Simulation summary

Crystal  Symmetry  Functional  Magnetization M [Bohr magnetons per atom]
TlNiPO₄  C2/c, no. 15  PBE+U  0.00
KTl₂FeF₆  Fm3̄m, no. 225  r2SCAN  0.50